DFT results

1. barium plutonium niobium oxide Ba2PuNbO6 [C2/m]: r²SCAN+U net magnetization 0.00 μB/atom